DFT results

formula & system & functional & remark & result \\
\hline
melt-quenched amorphous aluminum-oxygen (40 at.% Al and 60 at.% O) & N interstitial ($\mathrm{N_{i}}$), mean value for the sites sampled & HSE06 & this method failed its lab check; a learned potential made the glass & ε(3-/2-) − E$_{v}$ 3.55 eV; E$_{c}$ − ε(3-/2-) 1.91 eV; ε(2-/0) − E$_{v}$ 3.04 eV; E$_{c}$ − ε(2-/0) 2.43 eV; ε(3-/-) − E$_{v}$ 3.41 eV; E$_{c}$ − ε(3-/-) 2.05 eV \\
amorphous HfO2 & Os on Hf's site, mean over sites & r2SCAN & the same calculation in HSE06 failed its lab check; a learned potential made the glass & ε(+/2+) − E$_{v}$ 1.08 eV; ε(0/+) − E$_{v}$ 2.08 eV; ε(-/0) − E$_{v}$ 2.74 eV; ε(2-/-) − E$_{v}$ 3.19 eV \\
melt-quenched amorphous aluminum-magnesium-oxygen (28.6 at.% Al, 14.3 at.% Mg and 57.1 at.% O) & C substituting for O ($\mathrm{C_{O}}$), mean value for the sites sampled & HSE06 & this method failed its lab check; a learned potential made the glass & ε(2-/-) − E$_{v}$ 3.97 eV; E$_{c}$ − ε(2-/-) 1.21 eV; ε(0/2+) − E$_{v}$ 2.79 eV; E$_{c}$ − ε(0/2+) 2.38 eV; ε(-/+) − E$_{v}$ 3.09 eV; E$_{c}$ − ε(-/+) 2.08 eV \\
melt-quenched amorphous aluminum-hafnium-oxygen (25 at.% Al, 12.5 at.% Hf and 62.5 at.% O) & I substituting for O ($\mathrm{I_{O}}$), mean value for the sites sampled & r2SCAN & the same calculation in HSE06 failed its lab check; a learned potential made the glass & ε(0/+) − E$_{v}$ 4.01 eV; ε(-/0) − E$_{v}$ 4.06 eV; ε(-/+) − E$_{v}$ 4.04 eV \\
melt-quenched amorphous silicon-nitrogen-oxygen (40 at.% Si, 40 at.% N and 20 at.% O) & Sn substituting for Si ($\mathrm{Sn_{Si}}$), mean value for the sites sampled & HSE06 & this method failed its lab check in oxides; a learned potential made the glass & ε(-/0) − E$_{v}$ 3.30 eV; E$_{c}$ − ε(-/0) 1.38 eV; ε(2-/-) − E$_{v}$ 3.04 eV; E$_{c}$ − ε(2-/-) 1.65 eV; ε(2-/0) − E$_{v}$ 3.17 eV; E$_{c}$ − ε(2-/0) 1.51 eV \\
melt-quenched amorphous lanthanum-oxygen (40 at.% La and 60 at.% O) & Si substituting for La ($\mathrm{Si_{La}}$), mean value for the sites sampled & HSE06 & this method failed its lab check; a learned potential made the glass; the carrier often lies away from the defect & ε(0/+) − E$_{v}$ 4.01 eV; E$_{c}$ − ε(0/+) 0.76 eV; ε(-/0) − E$_{v}$ 4.14 eV; E$_{c}$ − ε(-/0) 0.64 eV \\
amorphous AlN & Hf on Al's site, mean over sites & HSE06 & this method failed its lab check in oxides; a learned potential made the glass; the carrier often lies away from the defect & ε(-/+) − E$_{v}$ 3.02 eV; E$_{c}$ − ε(-/+) 0.50 eV \\
amorphous Ga2O3 & Hf on Ga's site, mean over sites & HSE06 & this method failed its lab check; a learned potential made the glass; the carrier often lies away from the defect; often metastable & ε(-/+) − E$_{v}$ 3.85 eV; E$_{c}$ − ε(-/+) -0.11 eV \\